formula, symmetry, system, method, remark, result
added Nb atom in a-W50Si20N30, -, "relaxed from the largest voids, site-averaged", r²SCAN, "not checked against measurements; a learned potential made the glass; an estimate, as the glass settled further at some sites", E_sol vs. bulk Nb -0.60 eV
"shorted FeCAP made of (001)-oriented Pca21 Hf0.5Zr0.5O2 and (111)-oriented, nitrogen-terminated TiN electrodes", -, "8 cation planes thick, ordered alloy, rock-salt TiN strained to fit the film, abrupt single-domain model, polarization counted from cubic fluorite, with 1 O added for each outermost cation at its top interface, polarized away from the top interface, planes counted from the interface that the polarization points away from", r2SCAN+rVV10, not checked against measurements; an electrode reconstructed, "polar cation–anion offset (out of plane, cation plane no. 7) 0.36 Å"
beta-silicon nitride, -, "(B(Si) + C(N)) complex, N site with 3 Si ligands, mean bond length 1.73 Å, net spin moment 0 μB when the charge is +2 and 1 μB when it is +1", r²SCAN, one charge would lose its carrier to a band; this method missed its lab check, double donor level (+2/+1) above Ev -0.53 eV; double donor level (+2/+1) below Ec 5.52 eV
cubic barium fluoride, "Fm-3m, cubic", "CaF2-type, under uniaxial tensile stress along [110]", RPBE, past the first instability in r2SCAN, true axial stress σt under 17.5% tensile strain 5.39 GPa; true axial stress σt under 20% tensile strain 5.53 GPa; true axial stress σt under 22.5% tensile strain 5.59 GPa; true axial stress σt under 25% tensile strain 5.56 GPa; true axial stress σt under 27.5% tensile strain 5.44 GPa
amorphous InGaO_x (In/Ga = 1/2), -, "O atom (bonded to 1 In and 2 Ga; 2.98 Å from the defect) at interstitial H (charge +1; as a hydroxyl; nearest metals Ga at 2.4 Å, Ga at 2.5 Å, In at 2.6 Å, Ga at 2.9 Å and In at 3.3 Å)", LAK on r2SCAN geometries, such values missed their lab check; a learned potential made the glass; includes a lasting rearrangement of the glass, electric quadrupole coupling constant C_Q of the O-17 nucleus 5.27 MHz
H-terminated Ge(110) (one H per surface Ge atom), -, "etch step (*Ge)(*GeH)2Ge• + CF4(g) → (*Ge)(*GeH)2GeF + CF3(g) (the dangling bond taking F from CF4), 1.36 nm² supercell", HSE06-D3(BJ)//r2SCAN+rVV10, "its k-points omit Γ, so the gap may be too wide", "calculated electronic gap of the starting thin slab model, counting surface states 1.14 eV; pre-reaction highest occupied energy level of the slab with respect to vacuum -5.04 eV; lowest unoccupied level of the slab relative to the vacuum level before reaction -3.90 eV; calculated band gap of the thin slab at the transition state, including surface states 1.33 eV; calculated electronic band gap of the thin slab model at the end of the step, including surface states, with any evolved gas removed 2.48 eV; position of the slab's highest occupied electronic level after the step and loss of any gaseous product (vacuum level set to zero) -5.36 eV"
"hydroxylated α-Al2O3(1-102), with 4.1 terminal OH and 4.1 bridging OH per nm²", -, "band of the bend of OH bonded to three Al (the lower in wavenumber of 2 such; 4 modes per cell) at the reacting site before the step O-H* + HfCl4 → O-HfCl3* + HCl, 1.2 nm² cell", rev-vdW-DF2, such values missed their lab check in r2SCAN+rVV10, mean harmonic wavenumber weighted by IR intensity 1087 1/cm
Ru(0001)/w-Al0.67Sc0.33N(0001)/Ru(0001) junction in short circuit, -, "8 cation planes thick, ordered alloy with zigzag chains of the rarer cation, hcp Ru strained to fit the film, abrupt single-domain model, with 2/3 N added for each outermost cation at its top interface, polarized toward the top interface, planes counted from the interface that the polarization points away from", r2SCAN+rVV10, not checked against measurements, layer-resolved density of states at EF for cation layer 7 0.0025 per eV per cation; layer-resolved density of states at EF for cation layer 8 0.018 per eV per cation
"bond-breaking attack by aqueous OH⁻, with N(CH3)4⁺ present, on the Si–C bond of the low-k SiOCH model cluster Si(OH)F2–CH3", -, "3 more waters included explicitly, 1 mol dm⁻³ etchant with its components already associated, proceeds associatively", ωB97M-V/SMD//B3LYP-D4, this method missed its lab check; the change with temperature is unreliable, Gibbs free energy barrier at 80 °C (largest rise from the reactants or any preceding minimum) 141.0 kJ mol⁻¹; lg(k/s⁻¹) per bond from Eyring theory at 80 °C and c(preassociated etchant) = 1 mol/L -8.0
cassiterite (tin dioxide), -, "(Al(Sn) + Al(Sn)) complex, charge 0, spin 1, about C1 symmetry, nucleus: Sn with 6 O at 2.02 to 2.23 Å, 3.74 Å from the atom with the most spin", r2SCAN on HSE06 geometries, the isotropic part lacks core polarization, a_iso(¹¹⁹Sn) 54.4 MHz; anisotropic part (A∥ − a)/2 of the ¹¹⁹Sn hyperfine interaction 2.86 MHz
reaction Mo(CH2CHCH2)Cp(CO)2* → MoCp(CO)2* + CH2CHCH2* on Mo(321) precovered with 6.6 CO per nm², -, 1.67 nm² surface supercell, RPBE//rev-vdW-DF2, "the barrier may be far too high, as the path may not begin at the reactant's lowest pose; the clean surface was searched harder than the layer; the saddle is mainly another motion than the bond's breaking; the clean surface's value is doubtful; it binds differently on the clean surface", "ETS(covered) − ETS(clean), both relative to the gas phase 1.63 eV"
cubic ruthenium monosilicide, "Pm-3m, cubic", "bound I–vacancy pair, with the vacancy on the Ru site,, 8 Si and 6 Ru around I, counting Ru vacancy formation relative to pure Ru, I supplied by HI with loss of H2", RPBE on rescaled r2SCAN geometries, not checked against measurements, energy of solution ΔE_sol (ZPE not included) 8.70 eV; ΔE_sol (with r2SCAN ZPE correction) 8.71 eV
amorphous indium gallium zinc oxide with an atomic ratio of In:Ga:Zn = 1:1:2, -, "O atom (bonded to 2 In and 2 Zn; 2.75 Å from the defect) at an O vacancy (charge +2; the missing O was bonded to 4 In; nearest metals In at 2.3 Å, In at 2.4 Å, In at 2.4 Å, Zn at 2.8 Å and In at 3.3 Å)", LAK on r2SCAN geometries, such values missed their lab check; a learned potential made the glass; includes a lasting rearrangement of the glass, electric quadrupole coupling constant C_Q of the O-17 nucleus 2.65 MHz
gallium arsenide, -, "Ti(Ga), charge state -1, 2 unpaired electrons, free-carrier scattering neglected, defect concentration 1 × 10²⁰ cm⁻³", HSE06 (partly with r2SCAN force constants) + T-matrix and Boltzmann transport, "the same calculation in r2SCAN missed its lab check on dopants that give free carriers; the defect's scattering is probably a little low; leaves out scattering by the defect's spin or reorientation; from a small supercell, whose images affect the defect strongly", average phonon-defect scattering rate at 0.5 THz due to force-constant changes only 0.045 ns⁻¹; average phonon-defect scattering rate at 1 THz due to force-constant changes only 0.89 ns⁻¹; average phonon-defect scattering rate at 1.5 THz due to force-constant changes only 8.0 ns⁻¹; average phonon-defect scattering rate at 2 THz due to force-constant changes only 59 ns⁻¹; average phonon-defect scattering rate at 3 THz due to force-constant changes only 30 ns⁻¹; average phonon-defect scattering rate at 4 THz due to force-constant changes only 2.3 ns⁻¹
tetragonal molybdenum disilicide, "I4/mmm, tetragonal", "Mn solute, rich limits from the elemental reference phases or the onset of spontaneous vacancy formation, neglecting secondary compound phases", RPBE on r2SCAN geometries, the same calculation in r2SCAN missed its lab check; may not be converged with the cell's size; this route is in doubt, "activation energy for Mo-vacancy-mediated diffusion at equilibrium under Mo-rich conditions, referenced to the most stable site 9.33 eV; Q (V_Mo mechanism, equilibrium, Si-rich, from the most stable site) 7.89 eV"
amorphous InGaZnO4 quenched at 3 K/ps, -, "O atom (neighbours Ga at 1.77 Å (which has 3 O), Ga at 1.83 Å (4 O), Zn at 2.08 Å (5 O); 3.12 Å from the defect) at an O vacancy (charge +2; the missing O was bonded to 1 In, 1 Ga and 1 Zn; nearest metals In at 2.1 Å, Ga at 2.4 Å, Zn at 2.7 Å, Ga at 3.6 Å and Ga at 3.7 Å)", HSE06 on r2SCAN geometries, such values missed their lab check; a learned potential made the glass; includes a lasting rearrangement of the glass, electric quadrupole coupling constant C_Q of the O-17 nucleus 6.15 MHz; electric field gradient asymmetry parameter 0.65
amorphous indium gallium zinc oxide with an atomic ratio of In:Ga:Zn = 2:1:3, -, "O atom (bonded to 1 In and 2 Zn; 3.26 Å from the defect) at an O vacancy holding one H (charge +1; as H on metal; the missing O was bonded to 1 Ga and 2 Zn; nearest metals Ga at 1.8 Å, Zn at 1.9 Å, Zn at 2.1 Å, Zn at 2.9 Å and Ga at 3.3 Å)", LAK on r2SCAN geometries, such values missed their lab check; a learned potential made the glass, electric quadrupole coupling constant C_Q of the O-17 nucleus 5.32 MHz
monoclinic zirconia, -, "(Ga(Zr) + N(O)) complex, charge +1, spin 1/2, on the O site with 3 Zr at a mean 2.09 Å, about C1 symmetry, nucleus: Zr with 7 O at 2.02 to 2.37 Å, 3.29 Å from the atom with the most spin", r2SCAN on HSE06 geometries, this charge is never the stable one; the isotropic part is numerically unsure by about 3 MHz; the isotropic part lacks core polarization; in a test radical the isotropic part was over 25% off the all-electron value, ⁹¹Zr isotropic hyperfine coupling constant -8.35 MHz
a single Co adatom on Rh(111) under 3% of biaxial compression, -, -, GGA-PBEsol, not checked against measurements, "Ed (hopping, easiest direction) 0.140 eV"
Re, P63/mmc, "free-standing 0.63 nm thick (10-11) film, 6 atomic layers, both faces Re-terminated and cut 0.35 Å above the next layer, 300 K, current along [1-210]", r²SCAN, not checked against measurements, ballistic conductance per unit width 11.5 G₀/nm; ballistic conductance per unit cross-sectional area 1.42 ×10¹⁵ S/m²; ballistic conductance per unit area normalised by its bulk value 1.27; CRTA conductivity divided by the bulk value at identical τ 1.04
amorphous InZnO_x (In/Zn = 5/1), -, "O atom (bonded to 3 In at 2.05 to 2.18 Å), quenched, defect-free, sample ID 4", HSE06 on r2SCAN geometries, such values missed their lab check; a learned potential made the glass, electric quadrupole coupling constant C_Q of the O-17 nucleus 6.20 MHz
the reaction Al(N(CH3)2)Cl2* → AlCl2* + N(CH3)2* on Al/Ru-terminated RuAl(110), -, -, rev-vdW-DF2, this method missed its lab check, activation energy from the adsorbed reactant 0.58 eV; ETS − E(gas-phase reactant) -2.08 eV
"layered hexagonal phase of AlN containing beryllium at 8.33% and silicon at 8.33% of the cation sites, constrained to stay flat", -, "σ = 0, single SQS configuration, Al40Be4Si4N48", r²SCAN, not checked against measurements, lattice constant a 3.240 Å; lattice parameter c 4.170 Å
"hydroxylated α-cristobalite SiO2(101) (single silanols, 4.9 OH/nm²)", -, "band of the rock of CH2 bonded to C and Zn (mixed with the motion of the slab's own bonds; one mode per cell) at the reacting site after the step O-SiMe3* + ZnEt2 → O-ZnEt* + SiMe3Et (earlier: SiMe3(NMe2) binds at O-H and loses NMe2 as HNMe2), 1.6 nm² supercell", GGA-PBEsol, "not checked against measurements; the product may have lower forms; less sure, as it couples to atoms that were held; rough, from few k-points", "infrared band strength per cell, summed over the two in-plane axes 21 km/mol"
Y2Si2O7 (amorphous), -, "reaction Si-O + NH3 → Si-NH2 + H-O of one molecule with one Si-O bond, attack on Si with 4 O ligands, at one bond of length 1.61 Å selected for a low TS, leaving O attached to 1 Si and 2 Y at 88° and 141° relative to the bond", r2SCAN+rVV10, a learned potential made the glass; other bonds change too; the highest of 2 saddles; the attacked bond doesn't fully break, transition-state ΔZPE with respect to the free molecule and the bare glass 0.05 eV
HZO, "Pc, monoclinic", "(Mg(Hf) + V(O)) complex, polar orthorhombic phase, Hf and Zr in alternate (001) planes, charge -1, spin 1/2, on the O site with 2 Hf and 1 Zr at a mean 2.11 Å, about C1 symmetry, nucleus: Mg with 5 O at 2.09 to 2.19 Å, part of the defect, 3.97 Å from the atom with the most spin", r2SCAN on HSE06 geometries, the isotropic part lacks core polarization, isotropic HFCC of magnesium-25 -9.96 MHz; axial component b of the ²⁵Mg hyperfine tensor (A∥ = A_iso + 2b) -0.79 MHz
gallium nitride, -, "Ir(i), charge +2, spin 1/2, about Cs symmetry, nucleus: Ga with 4 N at 1.90 to 1.92 Å, 3.49 Å from the atom with the most spin", DD-PBE0 on HSE06 geometries, this charge is never the stable one, e²qQ/h for ⁶⁹Ga 25.9 MHz; Voronoi spin population of the atom 0.012 electrons
cubic cadmium selenide, "F-43m, cubic", fully relaxed (111)[1-10] shear deformation, RPBE, -, true (Cauchy) shear stress when sheared by 1.4% 0.15 GPa; true (Cauchy) shear stress when sheared by 3.5% 0.38 GPa; true (Cauchy) shear stress when sheared by 7% 0.75 GPa; true (Cauchy) shear stress when sheared by 10.5% 1.10 GPa; true (Cauchy) shear stress when sheared by 14% 1.42 GPa; true (Cauchy) shear stress when sheared by 17.5% 1.70 GPa
rutile titanium dioxide, "P4_2/mnm, tetragonal", "Ru(Ti), μ_tot(q = +1) = 3 μB, μ_tot(q = 0) = 2 μB, q = +1 in a metastable atomic configuration", r²SCAN, depends on the cell's size; this method missed its lab check, donor level (+1/0) above Ev 1.15 eV; donor level (+1/0) below Ec 1.07 eV
perovskite BaZrO3 with 1 Zr replaced by Ta and 1 O by N in a supercell of 8 formula units, -, "lowest-energy configuration found, zero stress, space group P4, pseudocubic axes with a ≤ b ≤ c", LDA, the same calculation in r2SCAN+rVV10 missed its lab check, soft TO mode frequency for E ∥ a 108 1/cm; wavenumber of the soft transverse optical phonon polarised along b 108 1/cm; frequency of the soft mode polarized along c 125 1/cm; soft-mode dielectric strength normalised to the sum over all polar phonons (E ∥ a) 0.12; proportion of the ionic dielectric response along b arising from the soft phonon 0.12; soft-mode fraction of the ionic dielectric constant along c 0.28
alpha-quartz germanium dioxide, -, "(Al(Ge) + V(O)) complex, lowest-energy structure taken separately for each charge", HSE, the supercell may bias an open shell's anisotropy; not checked against measurements, "(+1/0) charge transition level above the VBM at -1.5% hydrostatic volume change 3.402 eV; (+1/0) charge transition level above the VBM at +1.5% hydrostatic volume change 3.292 eV; defect level E(+1/0) − Ev, (001) biaxial strain of -2% 3.512 eV; thermodynamic transition level (+1/0) relative to the valence band maximum, uniaxial stress along [100] giving -1% strain, energetically preferred orientation 3.417 eV; thermodynamic transition level (+1/0) relative to the valence band maximum, uniaxial stress along [100] giving +1% strain, energetically preferred orientation 3.371 eV"
"diamond(111), with one H on each top C atom", -, "Zn atom (in C2H5Zn; bonded to C, and to C of the surface) of the adsorbed product of the step C-H* + ZnEt2 → C-ZnEt* + C2H6, θ = 1.14 nm⁻²", r2SCAN ΔSCF on r2SCAN+rVV10 geometries, not checked against measurements; the product may have lower forms, Zn 2p3/2 binding energy shift with respect to the Zn atom bonded to 2 C in ZnEt2 vapour -2.06 eV; initial-state part of the Zn 2p3/2 shift (relative to Zn bonded to 2 C in gaseous ZnEt2) -0.30 eV; final-state (screening) part of the Zn 2p3/2 shift (relative to Zn bonded to 2 C in gaseous ZnEt2) -1.76 eV